r2SCAN meta-GGA gives SiTaW in Pnma, no. 62 a magnetic moment per atom of 0.00 μB/atom.
DD-r2SCANH with spin-orbit coupling predicts that MoO$_4$Sc in P-1, no. 2 has a calculated VBM–CBM gap of 2.07 eV.
a hydrogen-like model (on r2SCAN's band mass) predicts that the Al$_{i}$ defect in BaO$_4$Sn$_3$ in P-62c, no. 190 (remark: a hydrogen-like estimate) has a position of the defect's donor level below E$_{CBM}$ of 0.05 eV.
r2SCAN meta-GGA predicts that AlBa$_2$Ge$_2$ in Ibam, no. 72 has a G of 17 GPa and a modulus of elasticity of 45 GPa.
r2SCAN meta-GGA predicts that CrNi$_{15}$Sb$_4$ in P4/mmm, no. 123 has a G of 79 GPa and a modulus of elasticity of 208 GPa.
r2SCAN meta-GGA gives the (0001) surface of Ti2V4O9 in P-3c1 a specific surface energy of 1.72 J/m2.
evGW0 predicts that BaGa$_2$GeSe$_6$ in P1, no. 1 has a calculated VBM–CBM gap of 3.36 eV. In experiments on BaGa2GeSe6 (trigonal, R3), the band gap is 2.22 eV.
r2SCAN meta-GGA predicts that the Ni$_7$Ta$_2$(001) surface in C2/m, no. 12 (non-spin-polarized) has a specific surface energy of 2.67 J/m2.
HSE06 hybrid DFT gives Mg$_3$NSb in Pm-3m, no. 221 a p-type Fermi surface complexity factor calculated with the HSE06 hybrid functional of 2.1, a m$_h$* in the lightest direction (HSE06) of 0.34 m_0, a largest eigenvalue of the HSE06 hole effective mass tensor of 0.34 m_0, a HSE06 minimum direct VB1–VB2 splitting near the VBM of 0.00 eV, an assured hole Fermi surface complexity factor (HSE06) of 2.1 and an assured m*$_{DOS}$,h (HSE06) of 0.56 m_0.
DFT (PBEsol) gives the Al$_5$Ge(151) surface in Cmmm, no. 65 an E$_{vac}$ − E$_F$ of 4.22 eV.
r2SCAN meta-GGA gives Ni$_3$Y in R-3m, no. 166 a density of 7.79 g/cm3, a decomposition energy ΔE$_d$ (compound minus competing phases) of -3 meV per atom, a cohesive energy of the solid of 4.87 eV atom⁻¹ and a total DOS at the Fermi energy of 0.72 per eV per atom.
DFT (PBEsol) predicts that V7Sn in I4/mmm has a bulk elastic modulus of 184 GPa.
Boltzmann equation in r2SCAN+rVV10 gives CdCu$_2$Se$_4$Si in Pmn2$_1$, no. 31 (temperature: 300) a κ$_l$,avg (300 K, phonon BTE, r2SCAN) of 2.78 W m⁻¹ K⁻¹, a lattice contribution to the thermal conductivity along the least conducting axis at room temperature, calculated by solving the BTE with the r²SCAN functional of 2.16 W m⁻¹ K⁻¹, a lattice thermal conductivity anisotropy ratio κ$_{max}$/κ$_{min}$ at room temperature (BTE, r2SCAN) of 1.47, an average phonon broadening relative to mode frequency at room temperature from the BTE with the r2SCAN functional of 3.16 % and a relative coherence contribution to the lattice thermal conductivity at room temperature (BTE, r2SCAN) of 4.30 %.
r2SCAN meta-GGA predicts that the (010) surface of HfTi5N5 in C2/m has an E$_{ads}$(F) from r2SCAN of -2.30 eV.
r2SCAN meta-GGA predicts that LiPt$_3$ in Pm-3m, no. 221 has an E$_f$ of -0.46 eV atom⁻¹.
r2SCAN meta-GGA gives the neutral V$_{Ni}$ defect in Ni$_3$Sr in R-3m, no. 166 (nickel-rich environment) a formation enthalpy of 0.71 eV.
r2SCAN meta-GGA predicts that Ba3Al2O6 in I4/mmm has a bulk elastic modulus of 112 GPa.
r2SCAN meta-GGA gives the LuOsTm(010) surface in Pnma, no. 62 an E$_{vac}$ − E$_F$ of 3.15 eV.
r2SCAN meta-GGA predicts that the CuLiP(10-1) surface in C2/m, no. 12 has a specific surface energy of 0.09 J/m2.
r2SCAN meta-GGA predicts that Al$_4$W$_{11}$ in P-1, no. 2 has an E$_f$ of -0.01 eV atom⁻¹.
r2SCAN meta-GGA predicts that the GeO$_6$TeZn(0001) surface in P312, no. 149 has a molecular adsorption energy of H$_2$O with the functional used of -1.07 eV.
evGW0 gives Ge$_2$Se$_3$ in P2$_1$/c, no. 14 a calculated VBM–CBM gap of 2.09 eV. When Ge2Se3 (amorphous) is measured, the optical gap is 1.8 eV.
r2SCAN meta-GGA gives the GaIr$_3$La$_6$(20-1) surface in P2$_1$/m, no. 11 a specific surface energy of 0.60 J/m2.
the spin-polarised Bethe-Salpeter equation (on G0W0's levels from HSE06) predicts that AlO$_3$V in R-3, no. 148 has a lowest d–d excitation energy from the Bethe–Salpeter equation of 0.15 eV.